CdMgSSe (P3m1), +3% biaxial strain in the (0001) plane, other dimensions held
functional: HSE06
calculated direct band gap: 2.187 eV

Mg-Sc-Ag-Zn compound Mg2Sc2Ag3Zn (P-4m2)
functional: r2SCAN+SOC
formation energy from the elements: -0.29 eV/atom

SnNa2Cl5F (Cm)
functional: r2SCAN+D3(BJ)-ATM
hole effective mass mh* harmonically averaged over directions: 4.836 mₑ
frequency of the highest optical mode at Γ in the computed cell: 455.6 cm⁻¹

SrCuBr4 (strontium copper bromide) (I4/mcm)
functional: LDA
calculated Eg: 0.00 eV

Sc-Ir-Ga compound Sc2Ir3Ga (R-3m)
functional: PBEsol
ρ0λ within the basal plane: 17.50 10⁻¹⁶ Ω m²
ρλ product along [001]: 7.976 10⁻¹⁶ Ω m²
Voigt-Reuss-Hill Poisson ratio ν_VRH: 0.324
isotropic aggregate VP: 4.940 km/s
polycrystalline shear wave velocity: 2.522 km/s
Debye characteristic temperature from elastic data: 332.6 K

Sc2C3N6 (R-3c)
functional: r2SCAN
formation energy from the elements: -0.90 eV/atom

LaMnAs (P4/nmm)
functional: BEEF-vdW
volume: 21.3 Å^3/atom

In2SbAlP3As (Pm)
functional: HSE06
remark: doubtful: it includes the strain energy of another functional's geometry
E_mix (ref. In3AlP3As and Sb3AlP3As, both Amm2): 80.52 meV atom⁻¹